crystal & space group & case & method & result \\
\hline
Al2Zr5C3 & R-3m & +3% strain along [11-20], no Poisson relaxation & DFT (r2SCAN) & mean distance to the nearest neighbour 2.446 Å; shortest distance from Zr to its first shell of neighbours 2.255 Å; longest distance from Zr to its first shell of neighbours 2.423 Å \\
Zn3Cd2S5 & R3m & (0001) plane strained biaxially by +3.6%, remaining dimensions unchanged & DFT (PBEsol) & mean distance to the nearest neighbour 2.401 Å; shortest distance from S to its first shell of neighbours 2.344 Å; longest distance from S to its first shell of neighbours 2.559 Å \\
InGaAlAs3 & P3m1 & on the lattice of InGaAlP3 & DFT (PBE) & mean distance to the nearest neighbour 2.417 Å; mean distance from the As site to its 4 nearest neighbours 2.452 Å \\
TaSi3C4 & P3m1 & +3% strain along [11-20], no Poisson relaxation & DFT (r2SCAN) & mean distance to the nearest neighbour 1.935 Å; shortest distance from Si to its first shell of neighbours 1.898 Å; longest distance from Si to its first shell of neighbours 1.946 Å \\
Nb2O5 & Pmmn & (010) plane strained biaxially by +2.25%, remaining dimensions unchanged & DFT (r2SCAN) & mean distance to the nearest neighbour 1.864 Å; shortest distance from O to its first shell of neighbours 1.769 Å; longest distance from O to its first shell of neighbours 2.200 Å \\
Sn4Pt & Ccce & (001) plane strained biaxially by +1.5%, remaining dimensions unchanged & DFT-LDA & mean distance to the nearest neighbour 2.790 Å; shortest distance from Pt to its first shell of neighbours 2.790 Å; longest distance from Pt to its first shell of neighbours 2.796 Å \\
Pb5STe4 & I4/mmm & (001) plane strained biaxially by +2%, remaining dimensions unchanged & DFT (PBEsol) & mean distance to the nearest neighbour 3.105 Å; shortest distance from Te to its first shell of neighbours 3.151 Å; longest distance from Te to its first shell of neighbours 3.311 Å \\
VSe2 & - & freestanding sheet, with the lattice vectors of VS2 & DFT (PBE) & mean distance to the nearest neighbour 2.465 Å; height between the outermost atoms 3.288 Å; mean distance from the Se site to its 3 nearest neighbours 2.465 Å \\
Mo2N & R-3m & +3.38% shear, axes [0001] and [1-100] & DFT (PBEsol) & mean distance to the nearest neighbour 2.114 Å; shortest distance from N to its first shell of neighbours 2.114 Å; longest distance from N to its first shell of neighbours 2.131 Å \\
BaSrMo2O6 & P4/mmm & +2% biaxial strain in the (110) plane, other dimensions held & DFT (PBEsol) & mean distance to the nearest neighbour 2.176 Å; shortest distance from O to its first shell of neighbours 1.998 Å; longest distance from O to its first shell of neighbours 2.067 Å \\
ScBN2 & P-3m1 & on the lattice of AlBN2 & rev-vdW-DF2 & mean distance to the nearest neighbour 1.789 Å; mean distance from the Sc site to its 3 nearest neighbours 1.919 Å \\
SnWO5 & I4mm & on the lattice of TiWO5 & DFT (PBEsol) & mean distance to the nearest neighbour 1.823 Å; mean distance from the Sn site to its 5 nearest neighbours 1.924 Å \\
rock-salt HfC & Fm-3m & (001) plane strained biaxially by +2%, remaining dimensions unchanged & DFT (PBEsol) & mean distance to the nearest neighbour 2.302 Å; shortest distance from C to its first shell of neighbours 2.302 Å; longest distance from C to its first shell of neighbours 2.349 Å \\
V6BC3 & Amm2 & with the lattice vectors of Nb6BC3 & DFT (r2SCAN) & mean distance to the nearest neighbour 2.147 Å; mean distance from the V site to its first shell of neighbours 2.574 Å \\
LiOH & P4/nmm & (001) plane strained biaxially by +2%, remaining dimensions unchanged & r2SCAN+D3(BJ) & mean distance to the nearest neighbour 1.293 Å; shortest distance from Li to its first shell of neighbours 1.953 Å; longest distance from Li to its first shell of neighbours 1.953 Å \\
Au3Pd & I4/mmm & +1.5% strain along [001], no Poisson relaxation & DFT (r2SCAN) & mean distance to the nearest neighbour 2.881 Å; shortest distance from Pd to its first shell of neighbours 2.881 Å; longest distance from Pd to its first shell of neighbours 2.918 Å \\